Calculated properties

Formula	Space group	Method	Result
gamma0-Li2ZnSiO4	-	DFT (r2SCAN)	single-axis rms displacement u_rms (Li, 0 K) 0.080 Å; single-axis rms displacement u_rms (Zn, 0 K) 0.042 Å; single-axis rms displacement u_rms (Si, 0 K) 0.041 Å; single-axis rms displacement u_rms (O, 0 K) 0.055 Å
Cl1 Ga1 S1	Pmn21	r2SCAN+rVV10	single-axis rms displacement u_rms (Ga, 0 K) 0.046 Å; single-axis rms displacement u_rms (S, 0 K) 0.051 Å; single-axis rms displacement u_rms (Cl, 0 K) 0.065 Å
CTAS (Ca3Al3TaSi2O14)	-	DFT (r2SCAN)	single-axis rms displacement u_rms (Ca, 0 K) 0.052 Å; single-axis rms displacement u_rms (Al, 0 K) 0.045 Å; single-axis rms displacement u_rms (Ta, 0 K) 0.029 Å; single-axis rms displacement u_rms (Si, 0 K) 0.042 Å; single-axis rms displacement u_rms (O, 0 K) 0.057 Å
Ba2 Cu1 O2 Se2 Zn1	P3m1	DFT (r2SCAN)	single-axis rms displacement u_rms (Ba, 0 K) 0.040 Å; single-axis rms displacement u_rms (Cu, 0 K) 0.053 Å; single-axis rms displacement u_rms (Zn, 0 K) 0.049 Å; single-axis rms displacement u_rms (O, 0 K) 0.063 Å; single-axis rms displacement u_rms (Se, 0 K) 0.045 Å
At2 C1 Lu2	P-3m1	r2SCAN+rVV10	single-axis rms displacement u_rms (Lu, 0 K) 0.033 Å; single-axis rms displacement u_rms (C, 0 K) 0.064 Å; single-axis rms displacement u_rms (At, 0 K) 0.034 Å
Al4 O7 V1	Cmcm	r2SCAN+U	single-axis rms displacement u_rms (Al, 0 K) 0.044 Å; single-axis rms displacement u_rms (V, 0 K) 0.042 Å; single-axis rms displacement u_rms (O, 0 K) 0.055 Å
apatite-type Sr10(PO4)6S	-	DFT (r2SCAN)	single-axis rms displacement u_rms (Sr, 0 K) 0.042 Å; single-axis rms displacement u_rms (P, 0 K) 0.042 Å; single-axis rms displacement u_rms (O, 0 K) 0.063 Å; single-axis rms displacement u_rms (S, 0 K) 0.054 Å
Ca2 Sb2 Sr1	P-3m1	r2SCAN+rVV10	single-axis rms displacement u_rms (Sr, 0 K) 0.048 Å; single-axis rms displacement u_rms (Ca, 0 K) 0.055 Å; single-axis rms displacement u_rms (Sb, 0 K) 0.042 Å
F6 Fe1 Mn2	P42/mnm	r2SCAN+U	single-axis rms displacement u_rms (Mn, 0 K) 0.045 Å; single-axis rms displacement u_rms (Fe, 0 K) 0.044 Å; single-axis rms displacement u_rms (F, 0 K) 0.067 Å
Bi1 Cu6 O8	Fm-3m	DFT (r2SCAN)	single-axis rms displacement u_rms (Bi, 0 K) 0.028 Å; single-axis rms displacement u_rms (Cu, 0 K) 0.040 Å; single-axis rms displacement u_rms (O, 0 K) 0.054 Å
Ca1 Cr2 O4	Pmmn	r2SCAN+U	single-axis rms displacement u_rms (Ca, 0 K) 0.046 Å; single-axis rms displacement u_rms (Cr, 0 K) 0.035 Å; single-axis rms displacement u_rms (O, 0 K) 0.051 Å
Mg6ZnMnO8	P4/mmm	r2SCAN+U	single-axis rms displacement u_rms (Mg, 0 K) 0.048 Å; single-axis rms displacement u_rms (Zn, 0 K) 0.039 Å; single-axis rms displacement u_rms (Mn, 0 K) 0.039 Å; single-axis rms displacement u_rms (O, 0 K) 0.052 Å
Ca3 Cu2 P4 Zn2	P-3m1	DFT (r2SCAN)	single-axis rms displacement u_rms (Ca, 0 K) 0.050 Å; single-axis rms displacement u_rms (Cu, 0 K) 0.045 Å; single-axis rms displacement u_rms (Zn, 0 K) 0.047 Å; single-axis rms displacement u_rms (P, 0 K) 0.049 Å
tetragonal Na3SbS4	P-421c	DFT (r2SCAN)	single-axis rms displacement u_rms (Na, 0 K) 0.086 Å; single-axis rms displacement u_rms (Sb, 0 K) 0.041 Å; single-axis rms displacement u_rms (S, 0 K) 0.063 Å
Cu1 O4 Sn1 Zn1	Imma	DFT (r2SCAN)	single-axis rms displacement u_rms (Cu, 0 K) 0.040 Å; single-axis rms displacement u_rms (Zn, 0 K) 0.041 Å; single-axis rms displacement u_rms (Sn, 0 K) 0.031 Å; single-axis rms displacement u_rms (O, 0 K) 0.053 Å
ordered CaSe0.75S0.25	P4/mmm	r2SCAN+rVV10	single-axis rms displacement u_rms (Ca, 0 K) 0.051 Å; single-axis rms displacement u_rms (Se, 0 K) 0.042 Å; single-axis rms displacement u_rms (S, 0 K) 0.054 Å
Cu1 F1 Se1 Sr1	P4/nmm	DFT (r2SCAN)	single-axis rms displacement u_rms (Sr, 0 K) 0.042 Å; single-axis rms displacement u_rms (Cu, 0 K) 0.061 Å; single-axis rms displacement u_rms (Se, 0 K) 0.044 Å; single-axis rms displacement u_rms (F, 0 K) 0.062 Å
M′-type SmTaO4	-	DFT (r2SCAN)	single-axis rms displacement u_rms (Sm, 0 K) 0.030 Å; single-axis rms displacement u_rms (Ta, 0 K) 0.027 Å; single-axis rms displacement u_rms (O, 0 K) 0.054 Å
InS	R3m	r2SCAN+rVV10	single-axis rms displacement u_rms (In, 0 K) 0.052 Å; single-axis rms displacement u_rms (S, 0 K) 0.055 Å
zinc-blende CdSe	F-43m	r2SCAN+rVV10	single-axis rms displacement u_rms (Cd, 0 K) 0.048 Å; single-axis rms displacement u_rms (Se, 0 K) 0.046 Å
F1 Ir1 Se2	C2/m	DFT (r2SCAN)	single-axis rms displacement u_rms (Ir, 0 K) 0.028 Å; single-axis rms displacement u_rms (Se, 0 K) 0.038 Å; single-axis rms displacement u_rms (F, 0 K) 0.062 Å
Ca1 La2 Se4	I-42d	r2SCAN+rVV10	single-axis rms displacement u_rms (Ca, 0 K) 0.056 Å; single-axis rms displacement u_rms (La, 0 K) 0.036 Å; single-axis rms displacement u_rms (Se, 0 K) 0.043 Å
Ag1 Al1 S1 Se1	I212121	DFT (r2SCAN)	single-axis rms displacement u_rms (Ag, 0 K) 0.056 Å; single-axis rms displacement u_rms (Al, 0 K) 0.053 Å; single-axis rms displacement u_rms (Se, 0 K) 0.045 Å; single-axis rms displacement u_rms (S, 0 K) 0.054 Å
orthorhombic Ru2Si3	-	DFT (r2SCAN)	single-axis rms displacement u_rms (Ru, 0 K) 0.029 Å; single-axis rms displacement u_rms (Si, 0 K) 0.049 Å